DFT-r2SCAN run on BaMg2Au [Cmcm], (001) surface, 12.6 Å film finished: workfunction = 3.2 eV
HSE12 run on Co₃MoTi₄ [P4/mmm], (110) slab, 4.3 Å thick film finished: workfunction = 4.3 eV
EV93 run on La₃RuSn [P2₁/m], (010) slab, 10.9 Å thick film finished: workfunction = 1.9 eV
BEEF-vdW run on RhSiTi, (100) thin film, ≈12-Å-thick layer finished: workfunction = 3.7 eV